Calculated properties

Pb₂TiSiO₆ in P4/mmm, No. 123 was studied in MACE-MPA-0 (machine-learned potential), where its formation energy from the elements equals -2.2 eV per atom.
Within r²SCAN, Zn₄SSe₂Te in Pmm2, No. 25 (+1.2% [100]/[010] shear strain) is found to have an energy relative to the unstrained structure of 0.200 meV atom⁻¹ and a shearing stress of 0.229 GPa.
Within r²SCAN, Zr₂NbMo₃ in R-3m, No. 166 is found to have a ρ_calc of 8.333 g cm⁻³, a nearest-neighbor distance averaged over all atoms of 2.851 Å, a cell parameter a of 5.378 Å, a c-axis length of 13.44 Å and an average distance from the Zr site to its 16 nearest neighbors of 3.210 Å.
Hf₃TiS₈ in C2/m, No. 12 was studied in GGA-PBEsol, where its VRH shear modulus G equals 47.38 GPa, its Young's modulus E in the Hill approximation equals 115.3 GPa, its polycrystalline Poisson's ratio ν (Hill average) equals 0.217, its polycrystalline longitudinal sound velocity equals 4.818 km s⁻¹, its transverse wave speed c_T in a polycrystalline solid equals 2.896 km s⁻¹ and its θ_D from elastic constants equals 348.0 K.
Within HSE, Sr₆ZrO₈ in Fm-3m, No. 225 (ε_[111] = +4.5%, uniaxial) is found to have a computed E_g^dir of 5.066 eV.
SrCaAu₂Ga₂ in P-3m1, No. 164 ([1-100] axis strained by +1.5%, remaining dimensions unchanged) was studied in SevenNet-0 (machine-learned potential), where its lowest zone-center optical phonon frequency (negative if imaginary) equals 39.77 cm⁻¹.
Within HSE, TaAgAl in Imma, No. 74 is found to have a computed VBM–CBM gap of 0.0 eV.
Within MACE-MPA-0 (machine-learned potential), MoRu₂Cu in I4/mmm, No. 139 is found to have a VRH shear modulus G of 73.92 GPa, a Young's modulus E in the Hill approximation of 202.2 GPa, a c11 of 311.4 GPa, a c12 of 191.0 GPa, a c13 of 254.1 GPa and a c33 of 318.1 GPa.
Within DFT-LDA, θ-Al2Cu in I4/mcm is found to have a density of states within about 0.4 eV of the Fermi energy of 0.341 states/eV per atom.
Within r²SCAN, Sc₂MoAl₃ in R-3m, No. 166 is found to have a formation energy from the elements of -0.5 eV per atom.
Within HSE, RbAuC₂ in P4/mmm, No. 123 is found to have a computed VBM–CBM gap of 3.1 eV.
Within HSEsol, Ti2MoAu in P4/mmm is found to have a lowest zone-center optical phonon frequency (negative if imaginary) of 120.6 cm⁻¹.